HSE predicts that HfGaZn [Imma] has a formation energy of -0.38 eV per atom. HSE gives LuYPd4Al2 [P-6m2] (remark: doubtful: it includes the strain energy of another functional's geometry) a formation energy of -1.10 eV per atom. GGA-PBEsol predicts that Pt2Si2S5O [Cm, no. 8] (remark: doubtful: it includes the strain energy of another functional's geometry) has a formation energy of -0.74 eV per atom. GGA-PBEsol predicts that ZrAg3KSe4 [P-43m, no. 215] has a formation energy of -0.70 eV per atom. MS1 predicts that CdZn3O4 [P-4m2] has a formation energy of -1.31 eV per atom. HSE predicts that Cs2KGaF6 [Fm-3m] has a formation energy of -2.95 eV per atom. rev-vdW-DF2 gives TaInBa2O6 [Fm-3m, no. 225] (remark: doubtful: it includes the strain energy of another functional's geometry) a formation energy of -2.93 eV per atom. r²SCAN+SOC gives Ta2Hf2CN3 [P3m1, no. 156] a formation energy of -1.35 eV per atom.